Simulation summary

ScCr6Si6 in P6/mmm, no. 191 was studied in r2SCAN, where its density of electronic states at ε_F equals 0.54 per eV per atom. Within r2SCAN, Sc3Si5 in Fdd2, no. 43 is found to have a density of electronic states at ε_F of 0.34 per eV per atom. Zr5AgSn3 in P63/mcm, no. 193 was studied in r2SCAN, where its density of electronic states at ε_F equals 0.69 per eV per atom. RhPdCuZn in F-43m was studied in r2SCAN, where its density of electronic states at ε_F equals 0.86 per eV per atom.